Compound & Symmetry & System & Functional & Result & expt. \\
\hline
PdAlSi & F-43m & wavelength: 633, thickness: 10 & DFT-PBEsol & chroma C* 21; share of sunlight that a flat surface absorbs 35 %; share of daylight that a film 10 nm thick passes 51 %; width of the hyperbolic range of photon energy 0.00 eV & - \\
Be$_{2}$VO$_{3}$F$_{3}$ & P2$_{1}$, monoclinic & - & DFT-r2SCAN & density 2.57 g/cm³; energy above competing phases 14 meV/atom; cohesive energy 5.63 eV/atom & - \\
Cs2MgHfO4 & I-4 & - & DFT-HSE06 & calculated least direct gap 5.16 eV & - \\
Pb2(BO3)F & Cm & - & DFT-r2SCAN & formation energy -2.02 eV/atom & - \\
Be$_{2}$As$_{2}$Te & P222$_{1}$, orthorhombic & - & DFT-r2SCAN & formation energy -0.22 eV/atom & - \\
SrPd & Pm-3m, cubic & - & DFT-r2SCAN & width of the hyperbolic range of photon energy 0.00 eV; chroma C* 10; lightness L* 82; redness a* -3; yellowness b* 10; least plasma energy over polarisations 3.27 eV & - \\
Ra$_{2}$P$_{2}$S$_{6}$ & P-1, triclinic & - & G0W0 with spin-orbit coupling & calculated band gap 4.49 eV & - \\
BaMg$_{2}$RhH$_{8}$ & P-3m1, trigonal & - & r2SCAN+rVV10 & highest plasma frequency of any direction 3.05 eV; difference between the highest and the lowest plasma frequency 0.10 eV & - \\
LiAlS4 & P21/c & compare: mixture & RPBE & band gap in RPBE 1.41 eV & - \\
LiAlGe$_{2}$As$_{4}$ & I-4, tetragonal & - & r2SCAN+rVV10 & calculated Kane energy of the transition across the least direct gap 2.85 eV & - \\
Li$_{2}$PtSi$_{2}$ & R-3m, rhombohedral & - & DFT-r2SCAN & density 6.87 g/cm³; energy above competing phases 60 meV/atom; cohesive energy 4.17 eV/atom; states at Fermi level 0.24 per eV per atom & - \\
chalcopyrite BeCN$_{2}$ & - & - & DFT-r2SCAN & largest coupling of a longitudinal thickness vibration 0.3 %; largest longitudinal piezoelectric strain coefficient 0.5 pC/N; largest longitudinal piezoelectric stress coefficient 0.41 C/m²; largest longitudinal piezoelectric voltage coefficient 8.3 mV m/N; hydrostatic piezoelectric coefficient 0.0 pC/N; largest piezoelectric shear coefficient 1.2 pC/N & - \\
spinel Lu$_{2}$CdSe$_{4}$ & - & - & r2SCAN+rVV10 & magnetic moment 0.00 μB/atom & - \\
Zr2InC MAX phase & P63/mmc & wavelength: 500, thickness: 10 & PBE, from the optical spectrum & plasma energy of the free electrons 3.66 eV & - \\
KAuTe & Pmma, orthorhombic & gap: HSE06, wavelength: 589, thickness: 500 & r2SCAN+rVV10 with independent particles and HSE06's gap, at 589 nm & refractive index at 589 nm, if that lies below the direct gap 2.65; birefringence at 589 nm, if that lies below the direct gap 0.974 & - \\
AsSeI & Pnma, orthorhombic & - & rev-vdW-DF2 & formation energy -0.17 eV/atom & - \\
NaHg & I4/mmm, tetragonal & wavelength: 800, thickness: 10 & DFT-PBEsol & redness a* 8; yellowness b* 1; chroma C* 8; share of sunlight that a flat surface absorbs 24 %; transmittance of daylight through a film 10 nm thick 57 %; width of the hyperbolic range of photon energy 0.15 eV & - \\
double perovskite Sr$_{2}$LuTaO$_{6}$ & - & - & DFT-r2SCAN & magnetic moment 0.00 μB/atom & - \\
ThReZn & Imma, orthorhombic & - & r2SCAN+rVV10 & formation energy -0.12 eV/atom & - \\
LiScMg$_{2}$Sn$_{2}$ & P-4m2, tetragonal & - & DFT-r2SCAN & electronic permittivity by r2SCAN 14.21 & - \\
Ta2PSe2 & P-3m1 & - & optB86b-vdW & volume 20.2 Å³/atom & - \\
NaCu$_{4}$S$_{4}$ & P-3m1, trigonal & - & DFT-r2SCAN & volume 16.8 Å³/atom & - \\
Na$_{7}$Cd & Fm-3m, cubic & - & anisotropic Eliashberg theory in PBEsol & superconducting temperature by anisotropic Eliashberg theory 0.3 K & - \\
HgPt$_{4}$S$_{5}$ & C2/c, monoclinic & - & r2SCAN+rVV10 & lowest optical vibration at Γ 23 cm⁻¹; highest vibration at Γ, with the longitudinal shift 462 cm⁻¹ & - \\
RaPd$_{2}$As$_{2}$ & P4/mmm, tetragonal & - & linear response in PBEsol & electron-phonon coupling λ 0.41 & - \\
LuCu2Si2 & I4/mmm & - & r2SCAN+rVV10 & magnetic moment 0.00 μB/atom & - \\
MgRhSi & Pnma, orthorhombic & - & DFT-r2SCAN & width of the hyperbolic range of photon energy 0.00 eV; chroma C* 10; lightness L* 78; redness a* 2; yellowness b* 9; least plasma energy over polarisations 3.59 eV & - \\
NaNbTeS & R3m, rhombohedral & - & DFT-r2SCAN & density 5.35 g/cm³; cohesive energy 4.24 eV/atom & - \\
RbN$_{3}$ & C2/m, monoclinic & - & r2SCAN+rVV10 & formation energy -0.22 eV/atom & RbN3 (I4/mcm): formation enthalpy -0.42 kJ/mol (298 K) \\
ordered W$_{0.5}$Mo$_{0.5}$Te$_{2}$ & P-6m2, hexagonal & - & optB86b-vdW & magnetic moment 0.00 μB/atom & - \\
LiMgSi & F-43m, cubic & - & phonons alone in PBEsol, at 300 K & mean free path of electrons at 300 K 7.0 nm & - \\
gamma2′-AuCd & - & - & r2SCAN+rVV10 & lowest plasma frequency of any direction 8.71 eV; highest plasma frequency of any direction 9.30 eV; root-mean-square Fermi velocity 14.92 10⁵ m/s; resistivity times mean free path 9.4 10⁻¹⁶ Ω m²; resistivity times mean free path, along the best axis 8.8 10⁻¹⁶ Ω m²; resistivity times mean free path, along the worst axis 9.8 10⁻¹⁶ Ω m² & - \\